Task: estimate the r2SCAN with semicore states result for an In atom (bonded to 5 O at 2.08 to 2.46 Å) in amorphous indium gallium oxide with an atomic In:Ga ratio of 2:1 (pristine, quenched model 4) (remark: such values missed their lab check, which had only other elements; a learned potential made the glass).
Answer: quadrupole coupling constant C_Q of ¹¹⁵In -209 MHz

Task: estimate the LAK on r2SCAN geometries result for an In atom (neighbours O at 2.07, 2.11, 2.11, 2.21 and 2.47 Å; nearest metal In at 3.05 Å; 2.14 Å from the defect) at an O vacancy (charge +2; the missing O was bonded to 3 In; nearest metals In at 2.1 Å, In at 2.1 Å, In at 2.7 Å, Zn at 3.0 Å and In at 3.8 Å) in amorphous indium zinc oxide with an atomic In:Zn ratio of 5:1 (remark: such values missed their lab check, which had only other elements; a learned potential made the glass).
Answer: quadrupole coupling constant C_Q of ¹¹⁵In -328 MHz and EFG asymmetry parameter η 0.78

Task: estimate the DFT-r2SCAN result for an In atom (bonded to 6 O; 3.65 Å from the defect) at interstitial H (charge -1; as a hydroxyl; nearest metals Ga at 2.4 Å, In at 2.8 Å, Zn at 2.9 Å, Zn at 3.0 Å and Ga at 3.6 Å) in a-In–Ga–Zn–O with cation ratio In:Ga:Zn = 3:2:1 (remark: such values missed their lab check, which had only other elements; a learned potential made the glass; it may ionize in a larger cell; metals trap two of the electrons, and in HSE06 such forms are almost never as stable as charge +1; includes a lasting rearrangement of the glass).
Answer: quadrupole coupling constant C_Q of ¹¹⁵In -136 MHz and EFG asymmetry parameter η 0.66

Task: estimate the LAK on r2SCAN geometries result for an In atom (bonded to 5 O at 2.10 to 2.18 Å) in amorphous indium zinc oxide with an atomic In:Zn ratio of 2:1 (pristine, quenched model 4) (remark: such values missed their lab check, which had only other elements; a learned potential made the glass).
Answer: quadrupole coupling constant C_Q of ¹¹⁵In -139 MHz

Task: estimate the LAK on r2SCAN geometries result for an In atom (bonded to 5 O and 2 H; to 6 O without the defect; 2.31 Å from the defect) at an O vacancy holding two H (charge 0; as two H on metals; the missing O was bonded to 2 In and 2 Ga; nearest metals Ga at 1.8 Å, In at 2.3 Å, Ga at 2.5 Å, In at 2.6 Å and Ga at 3.5 Å) in amorphous indium gallium oxide with an atomic In:Ga ratio of 3:1 (remark: such values missed their lab check, which had only other elements; a learned potential made the glass).
Answer: quadrupole coupling constant C_Q of ¹¹⁵In -225 MHz

Task: estimate the LAK on r2SCAN geometries result for an In atom (neighbours O at 2.10, 2.12, 2.13 and 2.23 Å; H at 1.84 Å; nearest metal In at 3.14 Å; 1.84 Å from the defect) at interstitial H (charge -1; as H on metal; nearest metals In at 1.8 Å, In at 2.0 Å, In at 3.1 Å, In at 3.2 Å and In at 3.2 Å) in amorphous In2O3 (remark: such values missed their lab check, which had only other elements; a learned potential made the glass; usually not the lowest form at this charge).
Answer: quadrupole coupling constant C_Q of ¹¹⁵In 267 MHz and EFG asymmetry parameter η 0.53

Task: estimate the r2SCAN with semicore states result for an In atom (bonded to 6 O at 2.08 to 2.54 Å) in a-In–Ga–Zn–O with cation ratio In:Ga:Zn = 2:3:1 (pristine, quenched model 7) (remark: such values missed their lab check, which had only other elements; a learned potential made the glass).
Answer: quadrupole coupling constant C_Q of ¹¹⁵In 316 MHz